trigonal V<sub>2</sub>Ag<sub>2</sub>MgBaO<sub>8</sub> (No. 147), -0.8% uniaxial strain along [0001]
functional: HSE06
calculated lowest direct band-gap energy E<sub>dir</sub>: 4.672 eV

monoclinic ZnBeCu<sub>4</sub>Ge<sub>2</sub>Se<sub>6</sub>Te<sub>2</sub> (No. 6), +0.8% biaxial strain in the (001) plane
functional: HSE06
calculated lowest direct band-gap energy E<sub>dir</sub>: 0.458 eV

cubic LaOH (No. 216)
functional: HSE06
calculated lowest direct band-gap energy E<sub>dir</sub>: 5.016 eV

MgCd2Te3 (Cc), +1% uniaxial strain along [010], other dimensions held
functional: LDA
calculated lowest direct band-gap energy E<sub>dir</sub>: 1.040 eV

rhombohedral ZnBa<sub>3</sub>Se<sub>4</sub> (No. 167), +1.6% uniaxial strain along [0001], other dimensions held
functional: B1WC
calculated lowest direct band-gap energy E<sub>dir</sub>: 2.732 eV
median of the energy distribution of optical transitions: 6.423 eV

triclinic C<sub>7</sub>H<sub>8</sub>O<sub>2</sub>Te (No. 2)
functional: PBEsol
calculated lowest direct band-gap energy E<sub>dir</sub>: 2.085 eV

rhombohedral ZrBiLaCaO<sub>6</sub> (No. 146)
functional: r²SCANh
calculated lowest direct band-gap energy E<sub>dir</sub>: 4.640 eV
median of the energy distribution of optical transitions: 8.583 eV

trigonal Zn<sub>3</sub>Hg<sub>3</sub>Se<sub>4</sub>Te<sub>2</sub> (No. 156)
functional: HSE06
calculated lowest direct band-gap energy E<sub>dir</sub>: 0.561 eV

monoclinic Ga<sub>5</sub>InAl<sub>2</sub>As<sub>7</sub>Sb (No. 6), -1% uniaxial strain along [001]
functional: r2SCAN
remark: doubtful: the gap is so narrow that the bands may be crossed or inverted
calculated lowest direct band-gap energy E<sub>dir</sub>: 0.092 eV

orthorhombic NbScLu<sub>2</sub>O<sub>7</sub> (No. 63)
functional: mBJ
calculated lowest direct band-gap energy E<sub>dir</sub>: 3.341 eV

monoclinic Nb<sub>2</sub>Mg<sub>3</sub>S<sub>8</sub> (No. 12)
functional: HSE06
calculated lowest direct band-gap energy E<sub>dir</sub>: 2.711 eV

trigonal In<sub>6</sub>N<sub>5</sub>As (No. 157)
functional: HSE03
calculated lowest direct band-gap energy E<sub>dir</sub>: 0.191 eV